SrPdGe (P21/c) by r2SCAN -> magnitude of the Pd quadrupole coupling constant 163 MHz, highest pure quadrupole resonance frequency of palladium 47.6 MHz, Ge-site V$_{zz}$ 8.35 ×10²¹ V/m², η of the EFG at Ge 0.86, magnitude of the Ge quadrupole coupling constant 39.6 MHz, highest pure quadrupole resonance frequency of germanium 6.18 MHz
β-NaLiSO4 (P31c) by r2SCAN -> magnitude of the Li quadrupole coupling constant 0.113 MHz, highest pure quadrupole resonance frequency of lithium 0.064 MHz
tetragonal V$_{2}$Pd$_{9}$Cu (#123) by r2SCAN -> magnitude of the Cu quadrupole coupling constant 4.13 MHz, highest pure quadrupole resonance frequency of copper 2.07 MHz
trigonal BiSnTaO$_{6}$ (#163) by r2SCAN -> magnitude of the O quadrupole coupling constant 2.89 MHz, highest pure quadrupole resonance frequency of oxygen 0.772 MHz
triclinic Ra$_{2}$CuMn(P$_{2}$O$_{7}$)$_{2}$ (#1) by r2SCAN+U -> magnitude of the Mn quadrupole coupling constant 59.6 MHz, highest pure quadrupole resonance frequency of manganese 17.7 MHz
tetragonal MgNiAu$_{6}$ (#123) by r2SCAN -> magnitude of the Ni quadrupole coupling constant 2.53 MHz, highest pure quadrupole resonance frequency of nickel 1.26 MHz
orthorhombic Li$_{2}$HgAlF$_{8}$ (#65) by r2SCAN -> magnitude of the Al quadrupole coupling constant 6.76 MHz, highest pure quadrupole resonance frequency of aluminum 2.00 MHz
monoclinic Sr$_{2}$LaZn$_{2}$As$_{4}$ (#12) by r2SCAN+rVV10 -> magnitude of the La quadrupole coupling constant 8.31 MHz, highest pure quadrupole resonance frequency of lanthanum 1.78 MHz, Zn-site V$_{zz}$ -1.11 ×10²¹ V/m², η of the EFG at Zn 0.95, magnitude of the Zn quadrupole coupling constant 3.26 MHz, highest pure quadrupole resonance frequency of zinc 0.870 MHz
hexagonal Ti$_{2}$NbAlB$_{8}$ (#191) by r2SCAN -> magnitude of the Nb quadrupole coupling constant 32.6 MHz, highest pure quadrupole resonance frequency of niobium 5.44 MHz, Al-site V$_{zz}$ 0.78 ×10²¹ V/m², η of the EFG at Al 0.00, magnitude of the Al quadrupole coupling constant 2.75 MHz, highest pure quadrupole resonance frequency of aluminum 0.825 MHz
tetragonal RaGdCuO$_{2}$(BO$_{3}$) (#100) by r2SCAN+U -> magnitude of the B quadrupole coupling constant 2.74 MHz, highest pure quadrupole resonance frequency of boron 1.37 MHz
monoclinic Rb$_{2}$CeBr$_{4}$Cl$_{2}$ (#12) by r2SCAN+rVV10 -> magnitude of the Cl quadrupole coupling constant 6.58 MHz, highest pure quadrupole resonance frequency of chlorine 3.55 MHz
tetragonal Sc$_{2}$MnSnC (#123) by r2SCAN -> magnitude of the Mn quadrupole coupling constant 106 MHz, highest pure quadrupole resonance frequency of manganese 31.7 MHz, Sn-site V$_{zz}$ -7.99 ×10²¹ V/m², η of the EFG at Sn 0.22, C-site V$_{zz}$ 0.32 ×10²¹ V/m², η of the EFG at C 0.33
triclinic Tc(HF$_{2}$)F$_{4}$ (#2) by r2SCAN+rVV10 -> magnitude of the H quadrupole coupling constant 0.068 MHz, highest pure quadrupole resonance frequency of hydrogen 0.055 MHz
tetragonal Ru$_{2}$TaIn (#123) by r2SCAN -> magnitude of the Ta quadrupole coupling constant 691 MHz, highest pure quadrupole resonance frequency of tantalum 148 MHz, In-site V$_{zz}$ 4.39 ×10²¹ V/m², η of the EFG at In 0.00, magnitude of the In quadrupole coupling constant 82.0 MHz, highest pure quadrupole resonance frequency of indium 13.7 MHz
BaSrCuGa (R3m) by r2SCAN+rVV10 -> magnitude of the Sr quadrupole coupling constant 8.79 MHz, highest pure quadrupole resonance frequency of strontium 1.46 MHz, Cu-site V$_{zz}$ 5.86 ×10²¹ V/m², η of the EFG at Cu 0.00, magnitude of the Cu quadrupole coupling constant 31.2 MHz, highest pure quadrupole resonance frequency of copper 15.6 MHz
trigonal Ac$_{2}$SiCl$_{2}$ (#164) by r2SCAN+rVV10 -> magnitude of the Cl quadrupole coupling constant 0.140 MHz, highest pure quadrupole resonance frequency of chlorine 0.070 MHz
orthorhombic CaIrGe$_{2}$ (#63) by r2SCAN -> magnitude of the Ge quadrupole coupling constant 45.4 MHz, highest pure quadrupole resonance frequency of germanium 7.44 MHz
orthorhombic W$_{4}$Mo$_{4}$Cr (#69) by r2SCAN -> magnitude of the Cr quadrupole coupling constant 0.898 MHz, highest pure quadrupole resonance frequency of chromium 0.507 MHz
monoclinic RbBiSiS$_{4}$ (#14) by r2SCAN+rVV10 -> magnitude of the Bi quadrupole coupling constant 128 MHz, highest pure quadrupole resonance frequency of bismuth 21.2 MHz, Si-site V$_{zz}$ 1.07 ×10²¹ V/m², η of the EFG at Si 0.97
orthorhombic SrTaO$_{2}$N (#20) by r2SCAN -> magnitude of the Ta quadrupole coupling constant 1057 MHz, highest pure quadrupole resonance frequency of tantalum 223 MHz
FrAtCl2 (R-3m) by r2SCAN+rVV10 -> magnitude of the Cl quadrupole coupling constant 39.4 MHz, highest pure quadrupole resonance frequency of chlorine 19.7 MHz
PuCsBr2Cl6 (No. 2) by r2SCAN+U -> magnitude of the Br quadrupole coupling constant 776 MHz, highest pure quadrupole resonance frequency of bromine 389 MHz
monoclinic Zr(C$_{2}$O$_{4}$)(OH)$_{2}$ (#15) by r2SCAN -> magnitude of the H quadrupole coupling constant 0.258 MHz, highest pure quadrupole resonance frequency of hydrogen 0.197 MHz, C-site V$_{zz}$ 3.64 ×10²¹ V/m², η of the EFG at C 0.34
monoclinic Na$_{2}$MnI$_{2}$Cl$_{2}$ (#12) by r2SCAN+U+rVV10 -> magnitude of the Mn quadrupole coupling constant 43.3 MHz, highest pure quadrupole resonance frequency of manganese 13.0 MHz, I-site V$_{zz}$ -19.1 ×10²¹ V/m², η of the EFG at I 0.03, magnitude of the I quadrupole coupling constant 318 MHz, highest pure quadrupole resonance frequency of iodine 95.4 MHz
C18H16FeNO3Re (P-1) by r2SCAN+rVV10 -> magnitude of the Re quadrupole coupling constant 1542 MHz, highest pure quadrupole resonance frequency of rhenium 459 MHz, Fe-site V$_{zz}$ 12.1 ×10²¹ V/m², η of the EFG at Fe 0.12
La2Y2Ge2N (I4/mmm) by r2SCAN -> magnitude of the N quadrupole coupling constant 1.58 MHz, highest pure quadrupole resonance frequency of nitrogen 1.18 MHz
Dy$_{2}$NiMnO$_{6}$ double perovskite by r2SCAN+U -> magnitude of the Mn quadrupole coupling constant 10.5 MHz, highest pure quadrupole resonance frequency of manganese 3.03 MHz
Ta2V3Al (R-3m) by r2SCAN -> magnitude of the V quadrupole coupling constant 4.80 MHz, highest pure quadrupole resonance frequency of vanadium 1.03 MHz, Al-site V$_{zz}$ -1.55 ×10²¹ V/m², η of the EFG at Al 0.00, magnitude of the Al quadrupole coupling constant 5.49 MHz, highest pure quadrupole resonance frequency of aluminum 1.65 MHz
SrCa2YbSb2O (I4mm) by r2SCAN+rVV10 -> magnitude of the Ca quadrupole coupling constant 4.10 MHz, highest pure quadrupole resonance frequency of calcium 0.876 MHz, O-site V$_{zz}$ 1.95 ×10²¹ V/m², η of the EFG at O 0.00, magnitude of the O quadrupole coupling constant 1.21 MHz, highest pure quadrupole resonance frequency of oxygen 0.362 MHz
triclinic BaMgZn$_{2}$F$_{8}$ (#2) by r2SCAN -> magnitude of the Mg quadrupole coupling constant 5.25 MHz, highest pure quadrupole resonance frequency of magnesium 1.40 MHz, Zn-site V$_{zz}$ 7.75 ×10²¹ V/m², η of the EFG at Zn 0.21, magnitude of the Zn quadrupole coupling constant 22.9 MHz, highest pure quadrupole resonance frequency of zinc 6.80 MHz
Mg5Pd4Al4 (I4/m) by r2SCAN -> magnitude of the Al quadrupole coupling constant 9.26 MHz, highest pure quadrupole resonance frequency of aluminum 2.65 MHz
eta-Zr$_{3}$V$_{3}$N by r2SCAN -> magnitude of the N quadrupole coupling constant 0.203 MHz, highest pure quadrupole resonance frequency of nitrogen 0.183 MHz